Within PET-MAD-S 1.6 (machine-learned potential), ordered AlSb$_{0.5}$As$_{0.25}$P$_{0.25}$ (P-42m) is found to have a formation enthalpy of -0.41 eV atom⁻¹.
WVSe2Te2 (P-6m2) was studied in DFT-LDA (remark: doubtful: it includes the strain energy of another functional's geometry), where its formation enthalpy equals -0.41 eV atom⁻¹.
Mg3ZnN (Pm-3m) was studied in BLYP, where its formation enthalpy equals -0.53 eV atom⁻¹.
Within rev-vdW-DF2, ordered Ga$_{0.5}$Al$_{0.5}$As$_{0.5}$Sb$_{0.5}$ (R3m) is found to have a formation enthalpy of -0.24 eV atom⁻¹.
SrLaPd$_{4}$As$_{4}$ (C2/m) was studied in SevenNet-l3i5 (machine-learned potential), where its formation enthalpy equals -0.85 eV atom⁻¹.
Within r2SCAN meta-GGA, CrNbSe$_{4}$ (Cmmm) (remark: doubtful: it includes the strain energy of another functional's geometry) is found to have a formation enthalpy of -0.67 eV atom⁻¹.
TbGdNi2B8 (I4/mmm) was studied in PBE+U, where its formation enthalpy equals -0.57 eV atom⁻¹.
Within GGA-PBE, Li$_{2}$TaVSe$_{6}$ (R3) is found to have a formation enthalpy of -0.71 eV atom⁻¹.
MoAl2B2 (Imm2) was studied in PBE+rVV10L (remark: doubtful: it includes the strain energy of another functional's geometry), where its formation enthalpy equals 0.03 eV atom⁻¹.
YScGa$_{2}$O$_{6}$ (R3) was studied in DFT-LDA (remark: doubtful: it includes the strain energy of another functional's geometry), where its formation enthalpy equals -2.95 eV atom⁻¹.
Within MACE-MPA-0 (machine-learned potential), FeZnTe$_{2}$ (P-4m2) is found to have a formation enthalpy of -0.10 eV atom⁻¹.
Within GGA-PBE, In3Sb2As (I-4m2) is found to have a formation enthalpy of -0.14 eV atom⁻¹.
matlockite-type BaFBr (P4/nmm) was studied in GGA-PBE, where its formation enthalpy equals -3.18 eV atom⁻¹.
ordered Ga$_{0.5}$Al$_{0.5}$Sb (P3m1) was studied in r2SCAN meta-GGA, where its formation enthalpy equals -0.23 eV atom⁻¹.
Within GGA-PBEsol, PtNi$_{3}$Al$_{4}$ (R3) is found to have a formation enthalpy of -0.75 eV atom⁻¹.
AlB$_{3}$P$_{4}$ (P-6m2) was studied in PBE+D3(BJ), where its formation enthalpy equals 0.45 eV atom⁻¹.